Task: estimate the vdW-DF2 result for the (100) surface of GaAl4Sb5 in Imm2 (8.7 Å film).
Answer: VBM depth below vacuum 4.84 eV

Task: estimate the PBE result for V_N[0] (site 4 of 4) in N₇Nb₂Ti₅ in C2/m (42-atom supercell, elemental reference states).
Answer: defect formation energy 2.10 eV

Task: estimate the PBE result for ordered HgS₀.₅Se₀.₅ (101̄0) in P6₃mc (11.3 Å thick film).
Answer: VBM depth below vacuum 5.43 eV

Task: estimate the PBE result for Cd₃SSe₂ (100) in Imm2 (4.3 Å thick film).
Answer: VBM depth below vacuum 5.83 eV

Task: estimate the MACE-MPA-0 (machine-learned potential) result for AlAs₅Ga₃In₂P in Cm.
Answer: bulk modulus B 61 GPa

Q: What does r2SCAN+rVV10 give for LiNiOS (112̄0) in P3m1 (7.5 Å thick film)?
A: The E_surf is 1.30 J/m^2.

Q: What does SevenNet-0 (machine-learned potential) give for YSc4AlGaN7 in Cm?
A: The highest phonon frequency at q = 0 for the cell used in the calculation is 677.7 cm-1 and the alloy formation enthalpy from the Cm parent compounds YSc₄Al₂N₇ and YSc₄Ga₂N₇ is -5.132 meV per atom.

Q: What does MACE-MPA-0 (machine-learned potential) give for B substituting for Si (site 2 of 2) in GeSi3O8 in P-4 (1 in 6)?
A: The substitution energy E_sub is 3.79 eV.

Q: What does PBE give for C₂Hf₆N₆TiZr in Pm?
A: The average DOS within approximately ±0.4 eV of the Fermi level is 0.307 states/eV per atom.

Q: What does LDA give for Hf_Ti in FeB-type BTi (sublattice concentration 1/16)?
A: The average DOS within approximately ±0.4 eV of the Fermi level is 0.547 states/eV per atom.

Task: estimate the PBE+D3 result for a nanosheet of beta-GaS in P6₃/mmc (3-layer stack).
Answer: hole conductivity effective mass (directional harmonic mean) 5.538 mₑ

Task: estimate the PBEsol result for Ru substituting for Ti (site 2 of 2) in CrTi2ZrN4 in P1 (1 in 8).
Answer: substitution energy E_sub 4.57 eV

Task: estimate the LAK result for the (001) surface of diamond-cubic Ge in Fd-3m (8.5 Å film, hydrogen-capped).
Answer: VBM depth below vacuum 4.97 eV

Task: estimate the r2SCAN+D3(BJ) result for a sheet of Zr3Se2S4 in P-1 (2 layers).
Answer: cleavage energy Ecl 0.34 J/m^2

Q: What does PBE give for Ti substituting for In (site 3 of 3) in In5AsSb4 in I-4m2 (20% Ti)?
A: The total magnetic moment per cell is 0.919 μB and the largest on-site spin moment is 0.762 μB.

Q: What does rev-vdW-DF2 give for a nanosheet of CdCl₄Mn in P2/m (2-layer stack)?
A: The cleavage energy Ecl is 0.20 J/m^2.